Formula  Symmetry  Theory  Remark  Result  observed
BiIn2SbTe6  R3m, rhombohedral  SevenNet-0+D3(BJ) (machine-learned potential)  -  shear modulus (Hill average) 9.15 GPa; Young's modulus (Hill average) 25.57 GPa; Poisson's ratio (Hill average) 0.397  -
intermetallic Ru3Ni  P-6m2, hexagonal  PET-OMat-S (machine-learned potential)  -  shear modulus (Hill average) 137.3 GPa; Young's modulus (Hill average) 350.8 GPa; elastic constant C11 466.8 GPa; elastic constant C12 162.9 GPa; elastic constant C13 155.0 GPa; elastic constant C33 484.8 GPa  -
HfGeSi2O8  C2/m, monoclinic  PET-MAD-S 1.6 (machine-learned potential)  -  shear modulus (Hill average) 158.5 GPa; Young's modulus (Hill average) 396.3 GPa  -
pyrite-type CdS2  -  PET-MAD-S 1.6 (machine-learned potential)  -  shear modulus (Hill average) 27.07 GPa; Young's modulus (Hill average) 70.90 GPa; elastic constant C11 96.43 GPa; elastic constant C12 44.98 GPa; elastic constant C44 28.00 GPa; Poisson's ratio (Hill average) 0.310  -
In3PAs2  P3m1, trigonal  DFT-PBE  doubtful  shear modulus (Hill average) 24.54 GPa; Young's modulus (Hill average) 63.55 GPa; elastic constant C11 87.70 GPa; elastic constant C12 38.74 GPa; elastic constant C13 28.03 GPa; elastic constant C33 99.92 GPa  -
aluminum arsenide AlAs  -  MACE-MPA-0 (machine-learned potential)  -  shear modulus (Hill average) 35.30 GPa; Young's modulus (Hill average) 93.10 GPa; energy relative to the Pa-3 structure -147.2 meV/atom; Poisson's ratio (Hill average) 0.319; Vickers hardness (empirical estimate) 5.330 GPa; longitudinal speed of sound in a polycrystal 6.054 km/s  shear modulus 44 GPa, Young's modulus 116 GPa, Poisson's ratio 0.26 (zincblende), microindentation hardness 4.8 GPa, longitudinal speed of sound 5.7 km/s (approximate, derived from GaAs/AlAs superlattice line frequencies with elastic model, along growth axis, Raman folded acoustic phonons)
sodium beryllium arsenide NaBeAs  F-43m, cubic  PET-MAD-S 1.6 (machine-learned potential)  -  shear modulus (Hill average) 29.59 GPa; Young's modulus (Hill average) 76.64 GPa; energy relative to the P63/mmc structure 317.6 meV/atom; Poisson's ratio (Hill average) 0.295; longitudinal speed of sound in a polycrystal 5.313 km/s; transverse speed of sound in a polycrystal 2.865 km/s  -
Ba2OsGaO6  Fm-3m  MACE-MPA-0 (machine-learned potential)  not the ground state  shear modulus (Hill average) 63.59 GPa; Young's modulus (Hill average) 164.6 GPa; elastic constant C11 190.2 GPa; elastic constant C12 104.8 GPa; elastic constant C44 83.04 GPa; Poisson's ratio (Hill average) 0.294  -
cadmium chloride CdCl2  R-3m, rhombohedral  rev-vdW-DF2  -  shear modulus (Hill average) 10.48 GPa; Young's modulus (Hill average) 27.09 GPa; elastic constant C11 53.23 GPa; elastic constant C12 20.60 GPa; elastic constant C13 11.54 GPa  -
L12 Pt3Ga  -  SevenNet-l3i5 (machine-learned potential)  -  shear modulus (Hill average) 60.87 GPa; Young's modulus (Hill average) 167.0 GPa; elastic constant C11 285.4 GPa; elastic constant C12 182.4 GPa; elastic constant C44 68.08 GPa; Poisson's ratio (Hill average) 0.372  -
TlGaPAs  I-4m2  MACE-MPA-0 (machine-learned potential)  -  shear modulus (Hill average) 19.62 GPa; Young's modulus (Hill average) 52.88 GPa; highest zone-centre vibration of the computed cell 285.6 cm⁻¹; energy relative to the Pmm2 order 1.463 meV/atom  -
barium lanthanum silver oxide Ba2LaAg5O6  C2/m, monoclinic  MACE-MPA-0 (machine-learned potential)  -  shear modulus (Hill average) 20.25 GPa; Young's modulus (Hill average) 55.55 GPa  -
Mg3PdAu8  P-4m2  EAM (force field)  -  shear modulus (Hill average) 31.99 GPa; Young's modulus (Hill average) 88.21 GPa; elastic constant C11 166.3 GPa; elastic constant C12 90.95 GPa; elastic constant C13 105.2 GPa; elastic constant C33 156.3 GPa  -
intermetallic Mo3Ni  Pm-3m, cubic  DFT-PBEsol  doubtful  shear modulus (Hill average) 86.12 GPa; Young's modulus (Hill average) 232.9 GPa; elastic constant C11 313.4 GPa; elastic constant C12 237.5 GPa; Poisson's ratio (Hill average) 0.352; longitudinal speed of sound in a polycrystal 6.074 km/s  -
yttrium gallium nitride Y4GaN5  R-3m, rhombohedral  PET-MAD-S 1.6 (machine-learned potential)  -  shear modulus (Hill average) 84.00 GPa; Young's modulus (Hill average) 214.0 GPa; elastic constant C11 285.4 GPa; elastic constant C12 114.8 GPa; elastic constant C13 76.44 GPa; elastic constant C33 314.3 GPa  -
tin phosphide Sn3P4  P63/m, hexagonal  PET-MAD-S 1.6 (machine-learned potential)  -  shear modulus (Hill average) 18.20 GPa; Young's modulus (Hill average) 48.43 GPa; elastic constant C11 72.24 GPa; elastic constant C12 38.80 GPa; elastic constant C13 29.97 GPa; elastic constant C33 86.29 GPa  -